Computed values

Formula	Case	Functional	Remark	Result
(2×1)-reconstructed Si0.5Ge0.5(100) surface with each dimer atom terminated by one chlorine atom	etch step (*Ge)2GeCl2 → the surface without it + GeCl2(g) (GeCl2 leaving; once the site has reacted with 1 HCl), at the Ge that starts bonded to Cl at 2.17, Cl at 2.18, Ge at 2.45 and Ge at 2.46 Å, whose 2.45 Å bond breaks, whose 2.46 Å bond breaks, 1.22 nm² cell	rev-vdW-DF2//r²SCAN+rVV10	not checked against measurements; includes the strain of a crowded layer; one random arrangement of the alloy	reaction energy (to the adsorbed products, before desorption) 0.71 eV
acac-release step SiHOC(CH3)(CHC(CH3)(O))* ⟶ acac* + SiH* at the Ru(10-11) surface	acac: acetylacetonate	RPBE//rev-vdW-DF2	not checked against measurements	reaction energy (each species adsorbed separately) -0.68 eV
Ge(001)-(2×1):H surface, apart from the reacting sites	reaction Si2H5* + H* → SiH2* + SiH4(g) (elimination from an adsorbed fragment; the group's SiH3 leaves with the other site's H, and its Si atom bonds to that site) at the two atoms of one dimer (Ge-Si2H5 and Ge-H), surface supercell of 2.56 nm²	HSE06-D3(BJ)//r²SCAN+rVV10 with a CCSD(T) cluster correction	not checked against measurements	reaction energy (to the separated products) 1.22 eV; reaction energy (to the adsorbed products, before desorption) 0.91 eV; desorption energy of the gaseous product 0.31 eV
Si(110) surface with each topmost Si atom bonded to one H atom	etch step (*Si)Si(OH)3 + H2O(g) + H2O(g) → *SiH + H2O(g) + Si(OH)4(g) (H2O breaking the last Si-Si back bond, with a second H2O as the proton's relay; once the site has reacted with 2 H2O), in-plane cell area of 1.25 nm²	rev-vdW-DF2//r²SCAN+rVV10	not checked against measurements; may include the relief of strain in an etched pit	reaction energy (from the separated reactants to the separated products) -2.32 eV; reaction energy (from the separated reactants to the adsorbed products, before desorption) -3.01 eV; desorption energy of both gaseous products 0.69 eV
reaction TaCp(CO)4* → TaCp(CO)3* + CO* on N-terminated ε-TaN(10-11)	-	optB88-vdW//rev-vdW-DF2	this method puts whole depositions too far uphill	reaction energy (each species adsorbed separately) -2.19 eV
reaction Al(EtCp)Cl* → Al(EtCp)* + Cl* on Al-terminated Ni2Al3(10-11)	-	r²SCAN+rVV10//rev-vdW-DF2	this method puts whole depositions too far uphill	reaction energy (each species adsorbed separately) -0.26 eV
the reaction N2H4* → NH2NH* + H* on Mo(321) precovered with 10.8 F per nm²	1.11 nm² cell	r²SCAN+rVV10//rev-vdW-DF2	not checked against measurements; the layer rearranges into a higher form than its reference, and a lower one may exist	reaction energy (each species adsorbed separately) -0.38 eV
the reaction MoN(PF3)3* → Mo(PF3)3* + N* on Mo/N-terminated β-Mo2N(001)	-	r²SCAN+rVV10//rev-vdW-DF2	this method puts whole depositions too far uphill; the program warned about an electronic state	reaction energy (each species adsorbed separately) -0.25 eV
reaction H2* → 2 H* on Al/Sc-terminated Al3Sc(111) precovered with 4.3 N(CH3)2 per nm²	A = 1.16 nm²	rev-vdW-DF2	not checked against measurements	reaction energy (each species adsorbed separately) -0.28 eV
reaction SiH2I2* → SiHI2* + H* on Si-terminated MnP-type RhSi(011) (axes b < a < c) precovered with 4.4 CH2CHCH2 per nm²	A = 1.58 nm²	optB88-vdW//rev-vdW-DF2	not checked against measurements; the layer rearranges into a higher form than its reference, and a lower one may exist	reaction energy (each species adsorbed separately) -0.50 eV
*CH3O → *HCHO + *H over Ir(100)	-	optB88-vdW//rev-vdW-DF2	not checked against measurements	reaction energy (each species adsorbed separately) -0.21 eV
surface reaction CH3CH2OH(ads) → CH3CHOH(ads) + H(ads) on Cp-covered Rh(111) (1.9 Cp nm⁻²)	A = 1.57 nm²	r²SCAN+rVV10//rev-vdW-DF2	not checked against measurements; the slab's lower magnetic state isn't used	reaction energy (each species adsorbed separately) -0.21 eV
fluorosilicate glass (SiOF) with 7% F (modelled as Si36F8O68)	reaction Si-O + HBr → Si-Br + H-O of one molecule with one Si-O bond, mean over 3 typical bonds	PBE0-D3(BJ) on r²SCAN+rVV10 geometries	the same calculation in r2SCAN+rVV10 missed its lab check on reaction energies; the glass is a bond-switching model; at some sites the attacked bond doesn't fully break	reaction energy (from the free gas and the empty glass, negative if favourable) 1.15 eV
the reaction cyclo[CH(CH2CH3)CH2CH2CH2CH2]* → cyclo[C(CH2CH3)CH2CH2CH2CH2]* + H* on Al-terminated NiAl(100)	-	r²SCAN+rVV10//rev-vdW-DF2	not checked against measurements	reaction energy (each species adsorbed separately) -0.43 eV
TiCl* + H* → Ti* + HCl* over the Si/Ti-terminated Ti5Si3 (0001) surface	-	r²SCAN+rVV10//rev-vdW-DF2	this method puts whole depositions too far uphill; run without spin, with rev-vdW-DF2's change with spin added; the program warned about an electronic state	reaction energy (each species adsorbed separately) 3.50 eV
β-Si3N4(0001) with 6.0 Cl and 6.0 NH per nm²	etch step (*N)2(*NH)SiCl + HF(g) + HF(g) → (*N)2SiClF + *NH2 + HF(g) (HF breaking the Si-N back bond (to *NH), with a second HF as the proton's relay), 1.50 nm² cell	HSE06-D3(BJ)//r²SCAN+rVV10 with a CCSD(T) cluster correction	not checked against measurements; the path runs on past a lower adduct	reaction energy (from the separated reactants to the separated products) 1.51 eV; reaction energy (from the separated reactants to the adsorbed products, before desorption) 1.28 eV; desorption energy of the gaseous product 0.23 eV
reaction Cu(cod)* → Cu(cyclo[CH2CH2CHCHCH2CHCHCH])* + H* on Al/Cu-terminated θ-CuAl2(101)	cod: 1,5-cyclooctadiene	rev-vdW-DF2	this method puts whole depositions too far uphill	reaction energy (each species adsorbed separately) 0.07 eV
the reaction cyclo[CH2CH2CHCHCH2CHCHCH]* + O* → cyclo[CCHCH2CH2CHCHCH2CH]* + OH* on Pt(111)	-	rev-vdW-DF2	not checked against measurements	reaction energy (each species adsorbed separately) 0.09 eV
the reaction Cu(hfac)2* + H* → Cu(hfac)* + Hhfac* on Al/Cu-terminated η2-CuAl(001) (axes b < c < a)	Hhfac: hexafluoroacetylacetone (enol), hfac: hexafluoroacetylacetonate	RPBE//rev-vdW-DF2	this method puts whole depositions too far uphill	reaction energy (each species adsorbed separately) -0.93 eV
SiCl3OCH(CH3)2* dissociating to CH3CH(CH3)O* + SiCl3* on Si/Ti-terminated C54 TiSi2(131) in the a < b < c axis convention	-	rev-vdW-DF2	not checked against measurements	reaction energy (each species adsorbed separately) -1.85 eV
4H-SiC(0001) with a single hydrogen atom chemisorbed on each first-layer Si atom	etch step (*C)3Si• + FNO(g) → (*C)3SiF + NO(g) (the dangling bond taking F from FNO), in-plane cell area of 0.98 nm²	HSE06-D3(BJ)//r²SCAN+rVV10 with a ωB97M-V cluster correction	not checked against measurements; on the hexagonally stacked one of this polytype's two terraces	reaction energy (from the separated reactants to the separated products) -4.18 eV; desorption energy of the gaseous product 0.11 eV
GeO2 in non-crystalline form	reaction Ge-O + HCl → Ge-Cl + H-O of one molecule with one Ge-O bond, one bond selected for low E_product, r = 1.74 Å, θ(Ge–O–Ge) = 136°, nearest neighbors of attacked Ge: 4 O, of leaving O: 2 Ge	r²SCAN on r²SCAN+rVV10 geometries	the same calculation in r2SCAN+rVV10 missed its lab check on reaction energies; a learned potential made the glass; the attacked bond doesn't fully break	reaction energy (from the free gas and the empty glass, negative if favourable) -0.74 eV
α-cristobalite SiO2(101) with 4.9 single Si-OH groups per nm²	etch step (*NH)3SiF + HF(g) + HF(g) → (*NH)2SiF2 + *NH2 + HF(g) (HF breaking the Si-N back bond, with a second HF as the proton's relay; NH in place of three of the site's O neighbours), cell area 1.63 nm²	r²SCAN+rVV10	not checked against measurements	reaction energy (from the separated reactants to the separated products) -0.54 eV; reaction energy (from the separated reactants to the separated products, at the best site found) -0.73 eV; reaction energy (from the separated reactants to the adsorbed products, before desorption) -1.15 eV
bixbyite-structured Y2O3 (111) surface without adsorbates	etch step (*Cl)2(*O)2(*OH)3YCl → the surface without it + YCl3(g) (YCl3 leaving; once the site has reacted with 3 HCl), in-plane cell area of 1.94 nm²	RPBE//r²SCAN+rVV10	not checked against measurements	reaction energy (to the separated products) 2.93 eV; desorption energy of the gaseous product 2.68 eV